Calculated properties

r2SCAN predicts that an O atom (bonded to 2 Ga and 1 Zn; 2.56 Å from the defect) at an O vacancy (charge 0; the missing O was bonded to 3 Ga; nearest metals Ga at 1.4 Å, Ga at 1.9 Å, Ga at 2.7 Å, Zn at 3.2 Å and Ga at 3.5 Å) in amorphous ternary oxide containing gallium and zinc in a mole ratio of 2 to 1 (remark: not checked against measurements; a learned potential made the glass; with the core hole its sign may differ) has an initial-state O 1s binding-energy shift (relative to its element's mean in the defect-free film) of 0.05 eV and an initial-state O 1s binding-energy shift (relative to the same atom without the defect) of 0.23 eV. PBEsol on HSE06 geometries predicts that technetium on the silicon site (Tc_Si) in β-trisilicon tetranitride (charge -2, spin 1/2, about C1 symmetry, nucleus: N with 2 Si at 1.64 to 1.65 Å and 1 Tc at 1.96 Å, 1.96 Å from the atom with the most spin) has an isotropic ¹⁴N hyperfine coupling a of 3.73 MHz, an axial ¹⁴N hyperfine coupling b (A∥ = a + 2b) of 2.78 MHz, a quadrupole coupling eQVzz/h of ¹⁴N of 0.74 MHz and a net spin on the atom (in its Voronoi cell) of 0.062 electrons. RPBE gives a lone Sb ad-atom on Pd(100) (remark: not checked against measurements; the slab's magnetism may be an artefact) an adsorption energy from the free atom (negative if bound) of -4.488 eV. r2SCAN on HSE06 geometries predicts that a strontium–vacancy defect pair (Sr_Zr–Va_O) in monoclinic zirconium(IV) oxide [P2_1/c] (charge -1, spin 1/2, on the O site with 3 Zr at a mean 2.09 Å, about C1 symmetry, nucleus: Zr with 6 O at 2.07 to 2.18 Å, with the most spin) (remark: hardly checked against measurements for such a metal; much of the isotropic part may be the PAW potential's error; the isotropic part is numerically unsure by about 3 MHz; the orbital term is left out, and may be large; the isotropic part lacks core polarization; in a test radical the isotropic part was over 25% off the all-electron value) has an isotropic ⁹¹Zr hyperfine coupling a of -112 MHz. r2SCAN on HSE06 geometries predicts that Al on Hf's site next to Si on Hf's site in HfO2 [Pca21] (charge 0, spin 1/2, about C1 symmetry, nucleus: O with 1 Si at 1.66 Å and 2 Hf at 2.19 to 2.34 Å, 2.57 Å from the atom with the most spin) (remark: a lower, rearranged state exists; the electron may be partly the host's own) has a quadrupole coupling eQVzz/h of ¹⁷O of -4.20 MHz and a net spin on the atom (in its Voronoi cell) of 0.073 electrons. ωB97X-D3(BJ) predicts that the reactant-side complex (gas-phase protolysis, In(NH2)2F + NH3 → In(NH2)3 + HF) (singlet) has an entropy at 298 K and 1 bar relative to the separated reactants of -133.6 J/(mol K) and a total Hirshfeld charge on the first reactant's atoms of -0.26 e. r2SCAN predicts that a Zn atom (bonded to 4 O; 3.70 Å from the defect) at an O vacancy with one H 2.8 Å away (charge -1; as H on metal; the missing O was bonded to 3 Ga; the metals nearest to the vacant site are Ga at 1.5 Å, Ga at 1.6 Å, Ga at 2.5 Å, Zn at 3.3 Å and Zn at 3.7 Å) in amorphous ternary oxide containing gallium and zinc in a mole ratio of 1 to 2 (remark: such values missed their lab check; a learned potential made the glass; metals trap two of the electrons, and in HSE06 such forms are almost never as stable as charge +1) has a quadrupole coupling C_Q of ⁶⁷Zn of 12.4 MHz and a field-gradient asymmetry η of 0.80. LAK on r2SCAN geometries predicts that an In atom (neighbours O at 2.06, 2.08, 2.16, 2.25 and 2.40 Å; nearest metal Zn at 3.23 Å; 2.36 Å from the defect) at interstitial H (charge +1; as a hydroxyl; nearest metals In at 2.4 Å, Zn at 2.4 Å, Zn at 2.5 Å, Zn at 2.6 Å and Zn at 2.7 Å) in amorphous In-Ga-Zn oxide (In:Ga:Zn = 2:1:3) (remark: such values missed their lab check, which had only other elements; a learned potential made the glass) has a quadrupole coupling C_Q of ¹¹⁵In of -219 MHz and a field-gradient asymmetry η of 0.88. DD-PBE0 on HSE06 geometries gives a phosphorus–titanium defect pair (P_Si–Ti_Hf) in hafnon (hafnium(IV) silicate) (charge -1, spin 1, about Cs symmetry, nucleus: O with 1 Si at 1.61 Å, 1 Hf at 2.13 Å and 1 Ti at 2.22 Å, 2.22 Å from the atom with the most spin) an isotropic ¹⁷O hyperfine coupling a of 3.31 MHz, an axial ¹⁷O hyperfine coupling b (A∥ = a + 2b) of 0.25 MHz, a quadrupole coupling eQVzz/h of ¹⁷O of -3.01 MHz and a net spin on the atom (in its Voronoi cell) of 0.031 electrons. rev-vdW-DF2 gives an ordered monolayer of the thiol C12H26S (R-SH → RS* + H*, R = dodecyl, H* on a surface anion) on clean MgO(100) (remark: this kind of calculation missed its lab check; at one density or more, protons moved, so the layer isn't quite the equation's product) a packing density with the lowest energy per molecule (out of 3.25, 3.79 and 4.55) of 3.25 molecules/nm². rev-vdW-DF2 predicts that CH2CH2OH adsorbed on Cl-precovered Ru(0001) with 5.9 Cl atoms per nm² (1.02 nm² cell) has a net Bader charge on the adsorbate of -0.16 e, a work function change on adsorption of -0.20 eV and a highest harmonic wavenumber of the adsorbate of 3123 cm-1. r2SCAN predicts that Pd on W's site next to a vacancy of W in W [Im-3m] (in the lowest form on its migration path) (remark: the same calculation in PBEsol missed its lab check) has a relaxation volume of -6.8 Å³. HSE06 on r2SCAN+rVV10 geometries gives zinc-doped ZrO2 in the polar Pca2_1 phase, Zn on 3.12% of cation sites with compensating V_O on 1.56% of O sites ((001) film at -2% biaxial strain, one quasi-random Zr31ZnO63 cell, uniform polarization reversal with the polar and spacer layers swapping roles) (remark: not checked against measurements) a switching barrier of 44.9 meV per formula unit. B3LYP-D4/C-PCM predicts that the intermediate in the aqueous cleavage of the Si-O bond of Si(OSiH3)F2-OSiH3 (a cluster model of SiO2) by acid hydrolysis with H3O⁺ (no further explicit waters, etchant at 1 mol/L, associative path; at this point: adduct) has a Si-O distance (bond to the leaving group) of 1.841 Å. rev-vdW-DF2 predicts that Rh(acac)(cod) adsorbed on Rh(111) precovered with 23.5 B per nm² (1.57 nm² cell, acac: acetylacetonate, cod: 1,5-cyclooctadiene) (remark: the surface itself rearranges; an adsorbed state may be short-lived; the layer has a lower arrangement that the search missed; the search may have missed a lower arrangement of the layer) has a shortest bond from adsorbate Rh to surface B of 2.05 Å, a shortest bond from adsorbate C to surface B of 1.61 Å, a longest C-C bond length within the adsorbate of 1.54 Å, a Rh-O bond length within the adsorbate of 2.29 Å, a C-O bond length within the adsorbate of 1.24 Å and a longest Rh-C bond length within the adsorbate of 2.18 Å. r2SCAN gives W substitution for Al at the coincidence-lattice interface between Al3Sc(111) and O-terminated α-quartz SiO2(0001) (one solute atom per 0.87 nm², matched at 3:4 surface cells, rotated by 30°, SiO2 strained by 1.7% and 1.7%) (remark: not checked against measurements; an idealized interface, with no sites tried inside the SiO2; the partner has distorted; a lower structure may exist; the conductor would break within itself first; the fracture surfaces are metastable; the bare oxygen-rich face may have a lower form) a free-surface segregation energy from a substitutional site in bulk Al3Sc (negative if bound) (solute on the Al3Sc fracture surface) of -0.20 eV. r2SCAN predicts that Fe dissolved in cubic hafnium(IV) carbide [Fm-3m] (rich limits set by the pure elements or spontaneous vacancies, ignoring other compounds) (remark: this method missed its lab check) has an equilibrium activation energy of diffusion by C vacancies, from its most stable site (Hf-rich) of 2.79 eV and an equilibrium activation energy of diffusion by C vacancies, from its most stable site (C-rich) of 7.13 eV. r2SCAN gives a free-standing (010) nanofilm (thickness 0.62 nm) of orthorhombic titanium disilicide [Fddd] (with a the shortest axis and c the longest, 9 atomic layers, both faces Si-terminated and cut 0.72 Å above the next Ti layer, with 4.9 H atoms/nm² adsorbed in an ordered layer on the top face, 300 K, current along [10-1]) (remark: not checked against measurements) a ballistic conductance per width of 2.59 G₀/nm, a ballistic conductance per cross-sectional area of 0.325 ×10¹⁵ S/m², a ratio to the bulk's ballistic conductance per area of 0.558, a ratio to the bulk's conductivity (at the same constant relaxation time) of 0.262 and a ratio to the clean film's ballistic conductance (along the same crystal direction) of 0.700. rev-vdW-DF2 gives MoO2(CH3)I* → MoO2I* + CH3* on Mo(111) (remark: this method puts whole depositions too far uphill; a pose with a barely broken bond is lower) a reaction energy (each species adsorbed separately) of -0.29 eV. HSE06 gives a Ga dangling bond (backed by three N) after O addition, near the interface of SiO2 on the polar faces of Al0.25Ga0.75N (0.6 Å into the Al0.25Ga0.75N from interface 1, the metal face, (0001), of Al0.25Ga0.75N against SiO2) (remark: one site in one model; shallow levels aren't counted; a lower structure may be missing; the passivant also bonds to other atoms; the passivant doesn't stay bonded at the defect; the defect moves or rebonds away from this site) a stable charge with the Fermi level at the VBM of Al0.25Ga0.75N of 1 e and a stable charge with the Fermi level at the CBM of Al0.25Ga0.75N of -1 e. DD-RSH-CAM predicts that lead on the gallium site (Pb_Ga) in zinc-blende gallium monophosphide [F-43m] has a distance from the Pb atom to its nearest neighbour, P (charge +1) of 2.54 Å, a displacement of the Pb atom from the lattice site (charge +1) of 0.07 Å, a distance from the Pb atom to its nearest neighbour, P (charge 0) of 2.59 Å, a displacement of the Pb atom from the lattice site (charge 0) of 0.05 Å, a distance from the Pb atom to its nearest neighbour, P (charge -1) of 2.66 Å and a displacement of the Pb atom from the lattice site (charge -1) of 0.61 Å. HSE06 ΔSCF on r2SCAN geometries gives an oxygen–phosphorus defect pair (O_P–P_In) in zinc-blende indium monophosphide [F-43m] (charge +1, atom: In with 1 O at 2.17 Å and 3 P at 2.55 to 2.58 Å, 2.2 Å from the defect) (remark: such values missed their lab check, which had only other elements; one k-point can split like atoms by about 0.3 eV) a core-level In 3d binding-energy shift (relative to the perfect crystal) of 0.40 eV. r2SCAN+rVV10 gives a vacancy on a Mo site near the interface of amorphous HfO2 on monolayer MoS2 (3.0 Å into the monolayer MoS2 from interface 1, at a site bonded to 6 S) (remark: one site in one model; one charge is only metastable; the carrier is trapped on other atoms nearby; not converged with the cell's size; the same calculation in HSE06 missed its lab check) a transition level above valence band of monolayer MoS2 (-2/-3) of 1.83 eV. r2SCAN on r2SCAN+rVV10 geometries gives an O atom (in CO; bonded to C; one of 2 alike) of the adsorbed product of the step Co(C5H5)(CO)* → Co(C5H5)* + CO* (earlier: CoCp(CO)2 dissociates at its bond to CO) on pristine Pt(111) (coverage 0.94 per nm²) (remark: the program warned about the relaxation's electronic state; the product may have lower forms) a Bader charge of O (ground state) of -1.10 e, a Bader charge of O (with the core hole, counting its charge) of -0.72 e and an adsorbate's gain of Bader electrons with the core hole (which overstates the charge transfer) of 0.89.